DFT results

decomposition of adsorbed Ru(CO)4 to adsorbed Ru(CO)3 and CO over the ruthenium (0001) surface with 7.9 preadsorbed CO per square nanometer, 1.02 nm² cell by rev-vdW-DF2 (remark: this method missed its lab check on clean surfaces' barriers; only an estimate, as no saddle converged; the clean surface's value is doubtful) -> change in transition-state energy from the clean surface, with both energies relative to the gas 0.70 eV
CH3OH* → CH3* + OH* on CH2CHCH2-precovered Rh(111) (3.0 CH2CHCH2/nm²), 1.01 nm² cell by RPBE//rev-vdW-DF2 (remark: a lower path, on which other bonds change too, may exist; it binds differently on the clean surface) -> change in transition-state energy from the clean surface, with both energies relative to the gas 0.62 eV
reaction Ni(CH2CHCH2)(Cp)* → Ni(CH2CCH2)(Cp)* + H* on Si-terminated NiSi2(111) precovered with 5.2 CH3 per nm², 1.15 nm² cell by r2SCAN+rVV10//rev-vdW-DF2 (remark: the same calculation in rev-vdW-DF2 missed its lab check on clean surfaces' barriers; DFT didn't follow the whole path; the clean surface's value is doubtful) -> change in transition-state energy from the clean surface, with both energies relative to the gas 1.84 eV
the reaction Ir(CH2CHCHCH2)(Cp)* → Ir(CH2CHCHCH2)* + (Cp)* on Ir(111) precovered with 1.9 (Cp) per nm², 1.61 nm² cell by rev-vdW-DF2 (remark: this method missed its lab check on clean surfaces' barriers; the layer has a lower arrangement that the search missed; DFT didn't follow the whole path; it binds differently on the clean surface; the clean surface's value is doubtful) -> change in transition-state energy from the clean surface, with both energies relative to the gas 0.52 eV
MoBr4(a) → MoBr3(a) + Br(a) on the Mo(110) surface with a preadsorbed oxygen density of 10.7 atoms/nm², 1.12 nm² cell by r2SCAN+rVV10//rev-vdW-DF2 (remark: the same calculation in rev-vdW-DF2 missed its lab check on clean surfaces' barriers; the layer has a lower arrangement that the search missed; the layer rearranges into a higher form than its reference, and a lower one may exist; the clean surface's value is doubtful) -> change in transition-state energy from the clean surface, with both energies relative to the gas 3.47 eV
the reaction TaBr* → Ta* + Br* on Si-terminated TaSi2(10-12) precovered with 3.9 Cl per nm², 1.53 nm² cell by optB88-vdW//rev-vdW-DF2 (remark: the same calculation in rev-vdW-DF2 missed its lab check on clean surfaces' barriers; only an estimate, as no saddle converged) -> change in transition-state energy from the clean surface, with both energies relative to the gas 0.48 eV
SiH3Cl* → SiH3* + Cl* on Co/Si-terminated CoSi(100) with 1.9 (Cp) per nm² already adsorbed, 1.56 nm² cell by r2SCAN+rVV10//rev-vdW-DF2 (remark: the same calculation in rev-vdW-DF2 missed its lab check on clean surfaces' barriers; the barrier may be too high, as the path starts above the reactants' lowest state; the slab's lower magnetic state isn't used; the clean surface's value is doubtful; the clean surface's cell may differ in width) -> change in transition-state energy from the clean surface, with both energies relative to the gas 0.06 eV
reaction Ru(tmm)(CO)3* → Ru(CH2C(CH)CH2)(CO)3* + H* on Al-terminated RuAl(100) precovered with 5.0 C2H5 per nm², 1.61 nm² cell, tmm: trimethylenemethane by r2SCAN+rVV10//rev-vdW-DF2 (remark: the same calculation in rev-vdW-DF2 missed its lab check on clean surfaces' barriers; it binds differently on the clean surface) -> change in transition-state energy from the clean surface, with both energies relative to the gas 2.27 eV
surface reaction SiH4(a) → SiH3(a) + H(a) on the Si termination of Mo3Si(110) in the presence of 8.9 preadsorbed Si atoms per nm², 1.35 nm² cell by r2SCAN+rVV10//rev-vdW-DF2 (remark: the same calculation in rev-vdW-DF2 missed its lab check on clean surfaces' barriers; it binds differently on the clean surface) -> change in transition-state energy from the clean surface, with both energies relative to the gas 1.44 eV
SiH3N(CH3)2* dissociation into SiH2N(CH3)2* and H* on the Si-terminated (112) surface of tetragonal MoSi2 with 5.6 preadsorbed I atoms per nm², 1.24 nm² cell by rev-vdW-DF2 (remark: this method missed its lab check on clean surfaces' barriers; the surface itself rearranges; the layer rearranges into a higher form than its reference, and a lower one may exist; the search may have missed a lower arrangement of the layer; it binds differently on the clean surface) -> change in transition-state energy from the clean surface, with both energies relative to the gas 1.00 eV
dissociation of adsorbed SiH3CH3 into adsorbed SiH2CH3 and adsorbed H on the Si-terminated (011) surface of PtSi (b < a < c setting) precovered with 5.1 F per nm², 1.58 nm² cell by r2SCAN+rVV10//rev-vdW-DF2 (remark: the same calculation in rev-vdW-DF2 missed its lab check on clean surfaces' barriers; it binds differently on the clean surface) -> change in transition-state energy from the clean surface, with both energies relative to the gas 0.01 eV
reaction Si3H8* → SiH3SiH2SiH2* + H* on Si-terminated IrSi(011) (axes b < a < c) precovered with 7.6 Si per nm², 1.57 nm² cell by RPBE//rev-vdW-DF2 (remark: it binds differently on the clean surface; the clean surface's value is doubtful) -> change in transition-state energy from the clean surface, with both energies relative to the gas 0.38 eV
reaction Sc(MeCp)3* → Sc(MeCp)2* + (MeCp)* on Al/Sc-terminated Al3Sc(111) precovered with 2.5 CH3CH(CH2)CH3 per nm², 2.03 nm² cell by rev-vdW-DF2 (remark: this method missed its lab check on clean surfaces' barriers; the barrier may be too high, as the path starts above the reactants' lowest state; only an estimate, as no saddle converged; the clean surface's value is doubtful) -> change in transition-state energy from the clean surface, with both energies relative to the gas 0.60 eV
the reaction Ti(C6H6)2* → Ti(cyclo[CCHCHCHCHCH])(C6H6)* + H* on Si-terminated C54-TiSi2(111) precovered with 1.7 C6H6 per nm², 1.82 nm² cell by RPBE//rev-vdW-DF2 (remark: the barrier may be too low, as DFT didn't follow the whole path; it binds differently on the clean surface) -> change in transition-state energy from the clean surface, with both energies relative to the gas 0.32 eV
the reaction SiH3CH3* → SiH2CH3* + H* on Ni/Si-terminated NiSi(111) precovered with 1.3 iPr-amd per nm², 1.54 nm² cell, iPr-amd: N,N'-diisopropylacetamidinate by r2SCAN+rVV10//rev-vdW-DF2 (remark: the same calculation in rev-vdW-DF2 missed its lab check on clean surfaces' barriers; only an estimate, as no saddle converged; the clean surface's cell may differ in width) -> change in transition-state energy from the clean surface, with both energies relative to the gas -0.07 eV
reaction Cu(hfac)2* → Cu(CF3C(O)CC(CF3)O)(hfac)* + H* on Al-terminated θ-CuAl2(001) precovered with 2.7 C2H5 per nm², 1.83 nm² cell, hfac: hexafluoroacetylacetonate by r2SCAN+rVV10//rev-vdW-DF2 (remark: the same calculation in rev-vdW-DF2 missed its lab check on clean surfaces' barriers; the surface itself rearranges; a lower path, on which other bonds change too, may exist; it binds differently on the clean surface; further bonds break past the saddle) -> change in transition-state energy from the clean surface, with both energies relative to the gas 0.58 eV
RhCl3* dissociation to RhCl2* and Cl* on the Al/Rh-terminated RhAl(110) surface with 15.8 preadsorbed Rh atoms per nm², 1.01 nm² cell by optB88-vdW//rev-vdW-DF2 (remark: the same calculation in rev-vdW-DF2 missed its lab check on clean surfaces' barriers; the surface itself rearranges; the clean surface's value is doubtful) -> change in transition-state energy from the clean surface, with both energies relative to the gas -0.53 eV
splitting of Co(CO)3(NO)* into Co(CO)3* and NO* on the silicon-terminated (111) face of CoSi2 already carrying 5.4 adsorbed cobalt atoms per square nanometer, 1.12 nm² cell by RPBE//rev-vdW-DF2 (remark: the clean surface's value is doubtful; it binds differently on the clean surface) -> change in transition-state energy from the clean surface, with both energies relative to the gas -1.71 eV
Co(CO)3(NO)* ⟶ Co(CO)3* + NO* on Al/Co-terminated CoAl(110) with a CO areal density of 4.4 per nm², 0.91 nm² cell by optB88-vdW//rev-vdW-DF2 (remark: the same calculation in rev-vdW-DF2 missed its lab check on clean surfaces' barriers; the saddle has no imaginary mode on a rigid slab; the clean surface's value is doubtful) -> change in transition-state energy from the clean surface, with both energies relative to the gas 0.41 eV
reaction Si3H8* → SiH3SiH2* + SiH3* on Si-terminated NbSi2(10-12) precovered with 3.9 N(CH3)2 per nm², 1.53 nm² cell by rev-vdW-DF2 (remark: this method missed its lab check on clean surfaces' barriers; the surface itself rearranges; the layer rearranges into a higher form than its reference, and a lower one may exist; only an estimate, as no saddle converged; it binds differently on the clean surface; the clean surface's value is doubtful) -> change in transition-state energy from the clean surface, with both energies relative to the gas 1.75 eV